Q: What does MACE-MPA-0 (machine-learned potential) give for MnCoNi$_{2}$ intermetallic (R3m, No. 160)?
A: The lowest optical phonon at the zone centre (negative if imaginary) is 100.5 cm⁻¹.

Task: estimate the HSE06 result for a sheet of Bi2Se2Te.
Answer: computed band gap 1.70 eV

Task: estimate the GFN1-xTB (tight binding) result for ordered W$_{0.5}$Mo$_{0.5}$S$_{2}$ (P-6m2, No. 187) ((0001) plane strained biaxially by +1.5%) (remark: doubtful: it relaxed to a cell whose proportions differ from the given one's by over 8%).
Answer: hole mass (harmonic mean over directions) 0.675 m_e, energy relative to the unstrained cell 5.069 meV/atom and mean in-plane stress, positive in tension 3.047 GPa

Task: estimate the PW91 result for WSn2 (P6422) (remark: doubtful: it includes the strain energy of another functional's geometry).
Answer: formation energy 0.52 eV per atom

Task: estimate the GGA-PBEsol result for LaTeCl (P4/nmm, No. 129).
Answer: electron effective mass 0.40 electron masses

Task: estimate the GGA-PBEsol result for CrNbS2O10 (P4) (+3% uniaxial strain along [100]) (remark: doubtful).
Answer: density of states within about 0.4 eV of the Fermi level 0.265 states/eV per atom and spin polarisation near the Fermi level 50.23 %

Task: estimate the GGA-PBE result for the manganese aluminum antimonide Mn$_{2}$AlSb (P2$_{1}$, No. 4).
Answer: lattice constant a 4.938 Å, lattice constant b 4.992 Å, lattice constant c 4.944 Å, density 7.048 g/cm³, mean distance to the nearest neighbour 2.535 Å and β of the conventional cell 90.59 °

Task: estimate the GGA-PBEsol result for a nanosheet of magnesium titanium trioxide.
Answer: hole mass (harmonic mean over directions) 1.953 m_e and mean in-plane Young's modulus of the sheet 102.9 N/m

Q: What does MACE-MPA-0 (machine-learned potential) give for RuTeSe (Pmn21)?
A: The volume is 21.1 Å³ per atom.

Task: estimate the HSE06@PBE result for PbS$_{2}$O$_{5}$ (P2$_{1}$/c, No. 14).
Answer: computed smallest direct gap 5.095 eV

Q: What does PET-MAD-S 1.6 (machine-learned potential) give for Lu$_{6}$AuIn intermetallic (Pm-3, No. 200)?
A: The volume is 24.8 Å³ per atom.

Task: estimate the vdW-DF-cx result for the strontium zirconium tin oxide Sr$_{2}$ZrSnO$_{6}$ (I4/m, No. 87) ((001) plane strained biaxially by +2.25%).
Answer: electron effective mass 0.49 electron masses